[one-shot HSE06 on r2SCAN+rVV10 orbitals and geometries] vacuum-separated ZrO2 (100) slab containing 6 cation planes and constructed from the non-centrosymmetric orthorhombic structure (space group Pca2_1), polar axis c, 1×2 cell, bare, doped with 2 Nd for Zr and 1 O vacancy per 51 Å² cell, dopants in the second cation layer (remark: not checked against measurements): solution energy (taking up hexagonal Nd2O3 and giving off monoclinic ZrO2) = 0.577 eV per Nd